| compound | symmetry | system | method | remark | result |
|---|---|---|---|---|---|
| alpha-Al2O3 | R-3c | complex of Al-site Mg and an O monovacancy, charge 0, spin 1/2, about C1 symmetry | DD-PBE0 on HSE06 geometries | - | net spin magnetization summed over all Al sites 0.51 electrons; net spin magnetization summed over all Mg sites 0.18 electrons; net spin magnetization summed over all O sites 0.31 electrons |
| the gas-phase dissociative electron attachment e⁻ + BI2 → BI⁻ + I | - | - | PBE0-D3(BJ)//ωB97X-D3(BJ) | not checked against measurements | thermodynamic energy threshold E_thr at 0 K 1.74 eV |
| gas-phase ion-pair dissociation e⁻ + GeH2(OH) → GeH(OH)⁺ + H⁻ + e⁻ | - | - | ωB97M-V//ωB97X-D3(BJ) | not checked against measurements | thermodynamic energy threshold E_thr at 0 K 9.98 eV |
| (10-13) twinning boundary in the WC-type phase of TaN | - | - | LAK + Landauer transport | the same calculation in r2SCAN missed its lab check on pure metals' clean boundaries; sensitive to the cell, as the crystal has few channels | specific resistance 106 fΩ m²; 1 − T̄ (T̄ = mean electron transmission probability) 67.5 %; Landauer conductance per unit area 0.006377 ×10¹⁵ S/m² |
| Cl⁻-mediated splitting of Ti(OH)3-OTi(OH)3 (TiO2 model cluster) at its Ti–O bond under aqueous conditions | - | 3 further explicit waters, etchant at 1 mol/L, a path on which the metal first binds the new group | PBE0-D3(BJ)/SMD//B3LYP-D4 | this method missed its lab check; includes the metal's uptake of water; the metal may hold too few waters; forms with a further bridge, which can be much lower, were left out | ΔG_RC relative to isolated reactants (T = 25 °C) -11.7 kJ/mol; Gibbs free energy of the first transition state (Ti-Cl bond formation) relative to the separated reactants at 25 °C 50.4 kJ/mol; ΔG(INT) relative to isolated reactants (bond unbroken, new metal-bound group other than H₂O, T = 25 °C) 35.2 kJ/mol; ΔG(isolated reactants → transition state 2) for cleavage of the Ti–O bond at 25 °C 53.8 kJ/mol; relative free energy of the product complex (PC) at 25 °C, with the sum of the isolated reactants set to zero 34.3 kJ/mol |
| the reaction Rh(EtCp)* → Rh* + (EtCp)* on Rh(111) | - | - | rev-vdW-DF2 | this method puts whole depositions too far uphill | reaction energy for separately adsorbed reactants and products 0.17 eV |
| amorphous In-Ga-Zn oxide (In:Ga:Zn = 4:2:3) | - | O atom (bonded to 4 In at 2.20 to 2.40 Å), defect-free, quenched sample 3 | r²SCAN | such values missed their lab check; a learned potential made the glass | ¹⁷O C_Q -2.49 MHz; electric field gradient asymmetry parameter 0.56 |
| the reaction Ti(N(CH3)2)2Cl2* → Ti(N(CH3)2)2Cl* + Cl* on Si-terminated C54-TiSi2(111) | - | - | r2SCAN+rVV10//rev-vdW-DF2 | the same calculation in rev-vdW-DF2 missed its lab check | forward activation barrier from the adsorbed reactant 0.95 eV; transition-state energy relative to the gas-phase reactant -0.89 eV |
| amorphous Si4O5N2 network | - | one H2O molecule | transition-state theory on rev-vdW-DF2 on r2SCAN+rVV10 geometries | not checked against measurements; a learned potential made the glass; may hold only below about 10^2 Pa; for the intact gas, which may also react with the glass; uncertain by an order of magnitude or more; a real film may be far more permeable; in some cells a lower path may be missing, or the top is approximate, as no saddle converged | log₁₀[P/(mol m⁻¹ s⁻¹ Pa⁻¹)] for the dilute gas at 25 °C, 5-cell median -29.9 |
| a-HfO2 surface, no adsorbates | - | etch step (*Br)2(*O)2HfBr2 → the surface without it + HfBr4(g) (HfBr4 leaving; once the site has reacted with 4 HBr), 1.19 nm² cell | r2SCAN+rVV10 | it's only for a move to another site; one patch of a glass that a learned potential made; the saddle may be that of another motion | zero-point correction to the activation barrier (from an intermediate) -0.01 eV |
| NH2/NH-terminated β-Si3N4(0001) with 6.0 NH2 nm⁻² and 6.0 NH nm⁻² | - | Br atom (bonded to Hf; accepting 2 H bonds from N; one of 4 alike) of intact adsorbed HfBr4, coverage 0.67 per nm² | r2SCAN on r2SCAN+rVV10 geometries | - | Bader charge on Br in the ground state -0.60 e; Bader charge of Br with the core hole (hole charge included) 0.08 e; number of electrons gained by the adsorbate on core-hole formation from Bader analysis, which overestimates the charge transfer 0.12; range (max − min) of Br 3d5/2 shifts over like atoms in the initial-state approximation 0.35 eV |
| pre-reaction complex for the gas-phase abstraction reaction HfCl4 + SiCl3 → HfCl3 + SiCl4 | - | doublet | ωB97X-D3(BJ) | - | entropy relative to the separated reactants at 298 K and 1 bar -161.7 J/(mol K); length of the additional Hf-Si bond between the two reactants 3.10 Å; bond order (Mayer) of the additional Hf···Si bonding interaction between the reactants 0.26; net Hirshfeld charge on the first reactant moiety -0.06 e; spin density summed over the first reactant's atoms 0.29 |